Calculated properties

| crystal | system | theory | remark | result |
|---|---|---|---|---|
| cubic BN | vacant B site, charge 0, spin 3/2, about Td symmetry, nucleus: B with 4 N at 1.56 Å, 2.97 Å from the atom with the most spin, mean of 6 alike | hybrid DFT (HSE06) | in a test radical the isotropic part was over 25% off the all-electron value | isotropic component of the boron-11 hyperfine interaction -0.34 MHz; dipolar hyperfine coupling T of ¹¹B (A∥ = a$_{iso}$ + 2T) 0.37 MHz |
| α-quartz SiO$_{2}$ | Ge-for-Si substitution next to a B-for-Si substitution, charge 0, spin 1/2, about C1 symmetry, nucleus: B with 3 O at 1.37 Å, part of the defect, 2.31 Å from the atom with the most spin | PBEsol on HSE06 geometries | - | isotropic component of the boron-11 hyperfine interaction -1.80 MHz; dipolar hyperfine coupling T of ¹¹B (A∥ = a$_{iso}$ + 2T) 1.07 MHz; boron-11 quadrupole coupling constant (QCC) 3.04 MHz; Voronoi atomic spin population ρ -0.004 electrons |
| zinc-blende Si$_{0.5}$Ge$_{0.5}$ | vacant Si site next to a B-for-Ge substitution, an ordered alloy, charge -1, spin 1, about C3v symmetry, nucleus: B with 3 Si at 2.04 Å, part of the defect, 4.22 Å from the atom with the most spin | hybrid DFT (HSE06) | the ground state is unsure; in a test radical the isotropic part was over 25% off the all-electron value | isotropic component of the boron-11 hyperfine interaction -0.42 MHz; dipolar hyperfine coupling T of ¹¹B (A∥ = a$_{iso}$ + 2T) -0.28 MHz |